DFT results

With PET-MAD-S 1.6 (machine-learned potential), we obtain for Nb2C (diniobium carbide) (Pnma) a cell volume per atom of 14.1 Å³/atom.